When one Ar atom in amorphous phase of LaAlO3 (lowest-energy site in one cell, centered 1.93 Å from the nearest atom of the pristine glass, shortest contact Ar–O 2.83 Å) is calculated with r²SCAN+rVV10 (remark: not checked against measurements; a learned potential made the glass; bonds of the glass change), the insertion energy (from the gas phase, negative when bound) is 0.84 eV and the zero-point energy (ZPE) contribution to the energy of solution is 0.02 eV.
When the reaction CH2C(O)O* + O* → CHC(O)O* + OH* on Ir(100) is calculated with harmonic transition-state theory on rev-vdW-DF2 (remark: this method missed its lab check on barriers), the log10 of the forward rate constant in site⁻¹ s⁻¹ at 200 °C and unit coverages is 1.8, the log10 of the forward rate constant in site⁻¹ s⁻¹ at 300 °C and unit coverages is 3.8, the log10 of the forward rate constant in site⁻¹ s⁻¹ at 400 °C and unit coverages is 5.1 and the log10 of the reverse rate constant in s⁻¹ at 300 °C, per site at unit coverages is 1.1.
We ran DFT (PBEsol) on the band of the rock of CH3 bonded to Si (the 2nd highest in wavenumber of 3 such; 2 modes per cell) at the reacting site before the step O-SiMe3* + Al2Me6 → O-Al2Me5* + SiMe4 (earlier: SiMe3(NMe2) binds at O-H and loses NMe2 as HNMe2) on hydroxylated α-Al2O3(0001), with 15.3 bridging OH per nm² (1.4 nm² cell) (remark: such values missed their lab check in r2SCAN+rVV10) and found that its intensity-weighted ⟨ν̃_harm⟩ is 729 cm^-1.
We ran PBEsol on HSE06 geometries on the complex formed by a vacant As site and a B-on-Ga substitution in GaAs (charge 0, spin 1/2, about Cs symmetry, nucleus: As with 4 Ga at 2.45 to 2.46 Å, 5.87 Å from the atom with the most spin) (remark: this charge is never the stable one) and found that its CQ(⁷⁵As) is 11.5 MHz and its site spin magnetisation (Voronoi-cell integration) is 0.021 electrons.
We ran optB88-vdW//rev-vdW-DF2 on the reaction H2O2* → 2 OH* on Rh(111) precovered with 1.3 hfac per nm² (1.57 nm² cell, hfac: hexafluoroacetylacetonate) (remark: the same calculation in rev-vdW-DF2 missed its lab check on clean surfaces' barriers; the saddle is mainly another motion than the bond's breaking) and found that its activation energy of the reverse reaction from the separately adsorbed products is 2.79 eV.
When a surface O atom (bonded to H and Si, and to Ga of the adsorbate; donating an H bond to O; 0.1 Å below the adsorbate-free surface's top heavy atom) beside the adsorbed product of the step O-GaEt2* → O-GaHEt* + CH2=CH2 (earlier: GaEt3 binds at O-H and loses Et as C2H6) on silanol-terminated SiO2 (α-cristobalite, (101) face) with 4.9 single ≡Si–OH sites per nm² (coverage = 0.61/nm2) is calculated with r²SCAN ΔSCF on r²SCAN+rVV10 geometries (remark: its lab check passed, but had no case like this; the product may have lower forms), the O 1s binding energy (referenced to the vacuum level of the adsorbate-free surface, calibrated to one measured line) is 539.34 eV, the O 1s core-level shift with respect to the substrate line is 1.37 eV, the initial-state term of ΔEB(O 1s) relative to the substrate line is 1.21 eV and the O 1s core-level shift from the substrate line (final-state part only) is 0.16 eV.
When a single interstitial La atom in a-Ga2O3 (q = +3, cell-to-cell mean) is calculated with PBEsol on r²SCAN geometries (remark: not checked against measurements; a learned potential made the glass), the migration energy barrier to a distance of 10 Å, referenced to the lowest site is 3.52 eV.
When the aqueous cleavage of the Ge-Ge bond of Ge(GeH3)(OH)2-GeH3 (a cluster model of germanium) by F⁻ (2 further explicit waters, etchant at 1 mol/L, associative path) is calculated with LC-ωPBE-D3(BJ)/SMD//B3LYP-D4 (remark: this method missed its lab check; ωB97M-V's barriers for Ge and SiGe are far above those from measured etch rates), the Gibbs free energy of activation ΔG‡ at 25 °C for the greatest climb from the reactants or any previously reached minimum is 119.0 kJ mol⁻¹ and the log10 k (Eyring, per bond, k in s⁻¹, 25 °C, 1 M etchant) is -8.0.
We ran DFT (r2SCAN) on a pair of substitutional zinc (replacing copper) and interstitial hydrogen atoms in Cu [Fm-3m] (cell with 108 lattice sites, defect–defect distance 3.10 Å, 3 bridging host atoms, H 6-fold coordinated to Cu) and found that its nearest H–Cu separation is 1.83 angstrom.
We ran rev-vdW-DF2 on a cluster of 3 ruthenium atoms on the (100) face of silicon (2×1 reconstruction), with one OH and one H coadsorbed on every dimer and all OH lined up on one side of the row (best structure found, including reacted configurations) (remark: the same calculation in r2SCAN+rVV10 missed its lab check; may include a change of the surface itself; an atom lies within the surface; the lowest form lies wholly beneath the top layer; it reacts with the surface, and a lower structure may well be missing) and found that its cluster binding energy per atom vs. separated adatoms on the surface (positive = bound) is 0.35 eV, its E_form per atom (vs. bulk metal) is 0.64 eV and its cluster binding energy per atom with respect to atoms in vacuum (> 0 if bound) is 6.52 eV.
When the etch step (*Ge)2GeF2 → the surface without it + GeF2(g) (GeF2 leaving; once the site has reacted with 1 HF) on (111) surface of germanium with every outermost atom terminated by a single hydrogen atom (periodic slab with a lateral area of 1.25 nm²) is calculated with r²SCAN+rVV10 (remark: the saddle covers only part of the step; the saddle may be that of another motion), the zero-point correction to the activation barrier is -0.06 eV.
When the complex formed by a Ti-on-Si substitution and a P-on-Si substitution in 4H-SiC [P63mc] (4H polytype, charge 0, spin 1/2, on the quasi-cubic site of Si and the quasi-cubic site of Si, about C1 symmetry, nucleus: Si with 4 C at 1.84 to 1.89 Å, 3.09 Å from the atom with the most spin) is calculated with DD-PBE0 on HSE06 geometries, the site spin magnetisation (Voronoi-cell integration) is 0.011 electrons.